Compound, Case, Theory, Remark, CBM depth below vacuum [eV]
GeSSe, "2D sheet, +1.2% in-plane uniaxial strain perpendicular to the shortest lattice vector", PBE, doubtful, 5.61
SnScSbTe4, 2D sheet, revTPSS, doubtful, 5.02
ordered AlSe0.5S0.5, 2D sheet, r2SCAN+rVV10, -, 3.88
WSeTe, 2D sheet, LDA, doubtful, 3.44
PbSeO3, "sheet, +1.5% biaxial strain in its plane", PBE0@PBE, -, 1.61
HfSeTe, 2D sheet, PBEsol, doubtful, 5.33
GeBiInTe4, "sheet, -0.5% biaxial strain in its plane", PBE0, doubtful, 4.15
CdPSe3, "2D sheet, both in-plane lattice constants changed by +1%", r²SCAN, doubtful, 4.25